Relaxed structures from a DFT study of N on As's site next to interstitial H in GaAs (F-43m)

They can include metastable forms, forms that only their symmetry keeps from distorting, and reference structures, such as a clean host or a free molecule. Many lattices were held, and may come from another functional. Learned potentials proposed many of the starting structures, and made any amorphous part.

A supercell with the defect (31 As, 32 Ga, 1 H and 1 N atoms, net moment 1 μB), relaxed in r2SCAN:
65
Lattice="0 0 -11.3358 11.3362 0 0 0 -11.3362 0" pbc="T T T"
Ga 0.029 -5.638 -11.291
Ga 2.849 -2.816 -11.321
As 1.406 -9.893 -9.907
As 7.083 -9.927 -9.937
As 4.23 -7.069 -9.94
As 9.921 -7.081 -9.92
As 7.108 -4.268 -9.913
As 1.439 -4.232 -9.875
As 4.262 -1.407 -9.908
As 9.933 -1.438 -9.946
Ga 5.626 -8.519 -8.544
Ga 11.317 -8.487 -8.48
Ga 8.517 -5.681 -8.478
Ga 5.661 -2.86 -8.509
Ga 8.484 -0.05 -8.543
Ga 2.813 -0.002 -8.504
Ga 2.805 -5.682 -8.446
Ga 11.329 -2.855 -8.448
As 9.897 -9.968 -7.135
As 4.233 -9.927 -7.087
As 7.039 -7.102 -7.131
As 4.258 -4.268 -7.062
As 1.407 -1.407 -7.058
As 7.079 -1.446 -7.091
As 1.335 -7.074 -6.986
As 9.942 -4.328 -6.991
Ga 8.379 -8.632 -5.791
Ga 11.318 -11.31 -5.654
Ga 2.823 -8.501 -5.67
Ga 5.692 -5.681 -5.653
Ga 2.82 -2.851 -5.667
Ga 8.502 -2.853 -5.668
Ga 5.627 -0.05 -5.686
Ga 11.265 -5.743 -5.381
H 9.629 -7.39 -4.542
As 7.035 -9.968 -4.273
As 1.339 -9.82 -4.24
As 4.25 -7.081 -4.249
As 7.179 -4.328 -4.228
As 1.429 -4.236 -4.194
As 4.224 -1.438 -4.237
As 9.921 -1.417 -4.25
N 10.229 -6.779 -3.941
Ga 8.516 -11.31 -2.852
Ga 5.69 -8.487 -2.853
Ga 11.265 -8.222 -2.905
Ga 8.789 -5.743 -2.905
Ga 2.808 -11.276 -2.843
Ga 2.879 -5.637 -2.805
Ga 5.722 -2.855 -2.841
Ga 0.028 -2.782 -2.806
As 9.93 -9.82 -1.495
As 7.184 -7.074 -1.499
As 4.263 -9.893 -1.428
As 1.435 -7.029 -1.399
As 4.295 -4.232 -1.395
As 9.977 -4.236 -1.405
As 1.438 -1.372 -1.396
As 7.112 -1.407 -1.427
Ga 11.327 -11.276 -0.026
Ga 2.823 -8.5 -0.011
Ga 8.5 -8.501 -0.011
Ga 5.724 -5.682 -0.03
Ga 8.503 -2.851 -0.014
Ga 5.666 -0.002 -0.021

A supercell with the defect (31 As, 32 Ga, 1 H and 1 N atoms, net moment 1 μB), relaxed in HSE06:
65
Lattice="0 0 -11.3358 11.3362 0 0 0 -11.3362 0" pbc="T T T"
Ga 0.029 -5.639 -11.291
Ga 2.848 -2.818 -11.321
As 1.405 -9.896 -9.907
As 7.081 -9.926 -9.937
As 4.227 -7.069 -9.942
As 9.921 -7.081 -9.919
As 7.107 -4.269 -9.911
As 1.438 -4.232 -9.876
As 4.261 -1.408 -9.909
As 9.933 -1.439 -9.948
Ga 5.625 -8.517 -8.546
Ga 11.318 -8.487 -8.478
Ga 8.519 -5.681 -8.475
Ga 5.662 -2.861 -8.507
Ga 8.485 -0.05 -8.546
Ga 2.814 -0.002 -8.503
Ga 2.803 -5.683 -8.446
Ga 11.329 -2.855 -8.448
As 9.898 -9.972 -7.138
As 4.233 -9.926 -7.088
As 7.037 -7.101 -7.133
As 4.257 -4.268 -7.063
As 1.406 -1.407 -7.059
As 7.078 -1.444 -7.092
As 1.335 -7.072 -6.985
As 9.943 -4.326 -6.989
Ga 8.372 -8.641 -5.796
Ga 11.32 -11.31 -5.653
Ga 2.824 -8.501 -5.669
Ga 5.693 -5.68 -5.652
Ga 2.82 -2.851 -5.668
Ga 8.501 -2.85 -5.668
Ga 5.625 -0.05 -5.684
Ga 11.265 -5.742 -5.378
H 9.637 -7.379 -4.54
As 7.032 -9.972 -4.27
As 1.338 -9.818 -4.238
As 4.251 -7.081 -4.249
As 7.18 -4.327 -4.228
As 1.431 -4.236 -4.192
As 4.222 -1.439 -4.237
As 9.921 -1.417 -4.249
N 10.233 -6.773 -3.942
Ga 5.691 -8.487 -2.851
Ga 11.263 -8.215 -2.91
Ga 8.794 -5.744 -2.91
Ga 2.806 -11.278 -2.844
Ga 8.518 -11.31 -2.85
Ga 2.88 -5.639 -2.803
Ga 5.721 -2.855 -2.842
Ga 0.028 -2.784 -2.805
As 9.933 -9.817 -1.496
As 7.185 -7.072 -1.5
As 4.262 -9.895 -1.429
As 1.435 -7.031 -1.399
As 4.295 -4.231 -1.395
As 9.976 -4.237 -1.405
As 1.438 -1.373 -1.396
As 7.111 -1.407 -1.428
Ga 11.326 -11.278 -0.027
Ga 2.823 -8.503 -0.01
Ga 8.5 -8.501 -0.01
Ga 5.723 -5.683 -0.03
Ga 8.501 -2.852 -0.013
Ga 5.666 -0.003 -0.02

A supercell with the defect (31 As, 32 Ga, 1 H and 1 N atoms, net moment 1 μB), relaxed in PBEsol:
65
Lattice="0 0 -11.3358 11.3362 0 0 0 -11.3362 0" pbc="T T T"
Ga 0.031 -5.634 -11.293
Ga 2.849 -2.818 -11.321
As 1.407 -9.893 -9.906
As 7.086 -9.925 -9.931
As 4.226 -7.065 -9.944
As 9.922 -7.075 -9.922
As 7.106 -4.267 -9.914
As 1.44 -4.23 -9.874
As 4.262 -1.406 -9.908
As 9.934 -1.437 -9.95
Ga 5.624 -8.516 -8.546
Ga 11.322 -8.479 -8.484
Ga 8.527 -5.668 -8.478
Ga 5.662 -2.859 -8.508
Ga 8.487 -0.052 -8.54
Ga 2.817 0 -8.501
Ga 2.804 -5.684 -8.444
Ga 11.332 -2.851 -8.448
As 9.907 -9.965 -7.134
As 4.239 -9.925 -7.084
As 7.035 -7.082 -7.135
As 4.256 -4.267 -7.064
As 1.408 -1.403 -7.056
As 7.08 -1.445 -7.09
As 1.335 -7.071 -6.985
As 9.952 -4.324 -6.987
Ga 8.346 -8.656 -5.824
Ga 2.826 -8.5 -5.669
Ga 2.819 -2.854 -5.667
Ga 8.503 -2.853 -5.667
Ga 5.63 -0.052 -5.683
Ga 11.325 -11.309 -5.644
Ga 5.691 -5.668 -5.643
Ga 11.257 -5.76 -5.377
H 9.606 -7.425 -4.564
As 7.036 -9.965 -4.263
As 1.343 -9.817 -4.232
As 4.248 -7.075 -4.248
As 7.183 -4.324 -4.219
As 1.422 -4.241 -4.198
As 4.22 -1.437 -4.236
As 9.921 -1.417 -4.249
N 10.212 -6.805 -3.958
Ga 11.261 -8.221 -2.909
Ga 8.794 -5.76 -2.913
Ga 2.809 -11.279 -2.839
Ga 8.526 -11.309 -2.845
Ga 5.687 -8.479 -2.848
Ga 2.877 -5.634 -2.803
Ga 5.722 -2.851 -2.839
Ga 0.028 -2.785 -2.806
As 9.938 -9.817 -1.491
As 7.185 -7.071 -1.499
As 4.264 -9.893 -1.427
As 1.432 -7.029 -1.401
As 4.296 -4.23 -1.394
As 9.972 -4.241 -1.412
As 1.439 -1.374 -1.395
As 7.114 -1.403 -1.426
Ga 11.331 -11.279 -0.025
Ga 2.823 -8.503 -0.011
Ga 8.501 -8.5 -0.008
Ga 5.726 -5.684 -0.03
Ga 8.503 -2.854 -0.015
Ga 5.669 0 -0.017

A supercell with the defect (31 As, 32 Ga, 1 H and 1 N atoms, net moment 1 μB), relaxed in RPBE:
65
Lattice="0 0 -11.3358 11.3362 0 0 0 -11.3362 0" pbc="T T T"
Ga 0.029 -5.636 -11.291
Ga 2.847 -2.818 -11.322
As 1.406 -9.894 -9.906
As 7.084 -9.928 -9.931
As 4.227 -7.064 -9.943
As 9.92 -7.08 -9.921
As 7.107 -4.269 -9.911
As 1.44 -4.23 -9.873
As 4.261 -1.407 -9.908
As 9.935 -1.437 -9.95
Ga 5.625 -8.515 -8.545
Ga 11.322 -8.48 -8.481
Ga 8.525 -5.673 -8.476
Ga 5.661 -2.86 -8.509
Ga 8.488 -0.051 -8.54
Ga 2.815 -0.001 -8.503
Ga 2.804 -5.685 -8.444
Ga 11.328 -2.85 -8.448
As 9.906 -9.964 -7.133
As 4.238 -9.927 -7.086
As 7.04 -7.09 -7.13
As 4.259 -4.269 -7.063
As 1.407 -1.404 -7.057
As 7.079 -1.445 -7.09
As 1.336 -7.069 -6.987
As 9.951 -4.325 -6.99
Ga 8.375 -8.634 -5.795
Ga 2.826 -8.502 -5.672
Ga 2.82 -2.853 -5.67
Ga 8.501 -2.853 -5.669
Ga 5.629 -0.051 -5.682
Ga 11.323 -11.309 -5.647
Ga 5.694 -5.674 -5.645
Ga 11.259 -5.753 -5.387
H 9.609 -7.416 -4.561
As 7.036 -9.964 -4.265
As 9.92 -1.418 -4.25
As 1.341 -9.819 -4.233
As 4.249 -7.08 -4.25
As 7.18 -4.325 -4.219
As 1.425 -4.239 -4.198
As 4.22 -1.437 -4.235
N 10.211 -6.801 -3.959
Ga 11.262 -8.229 -2.908
Ga 8.782 -5.753 -2.911
Ga 2.808 -11.276 -2.844
Ga 8.523 -11.308 -2.848
Ga 5.689 -8.48 -2.848
Ga 2.879 -5.636 -2.805
Ga 0.028 -2.783 -2.806
Ga 5.721 -2.85 -2.842
As 9.937 -9.819 -1.493
As 7.184 -7.069 -1.498
As 4.265 -9.894 -1.428
As 1.435 -7.031 -1.4
As 4.297 -4.23 -1.394
As 9.972 -4.239 -1.409
As 1.439 -1.372 -1.395
As 7.113 -1.404 -1.427
Ga 11.326 -11.276 -0.026
Ga 2.824 -8.504 -0.01
Ga 8.498 -8.503 -0.008
Ga 5.726 -5.685 -0.03
Ga 8.5 -2.853 -0.015
Ga 5.667 -0.001 -0.019
